We ran r2SCAN+rVV10 on Cs4TeS5 (space group Cm) and found that its ΔEf is -1.03 eV atom⁻¹.